Calculated properties

compound  space group  theory  calculated least direct gap [eV]  measured
trigonal LiInF4  No. 143  DFT-r2SCAN  4.95  -
orthorhombic Cs2Hg2O3  No. 44  DFT-HSE06  3.68  -
tetragonal KBiTi2O6  No. 99  DFT-HSE06  3.91  K0.5Bi0.5TiO3 (alloy, P4mm): optical gap = 3.01 eV (ceramic, direct, (αhν)^2 plot, UV-visible Tauc plot)
hexagonal ordered VSe0.25S0.75  No. 194  DFT-r2SCAN  1.34  -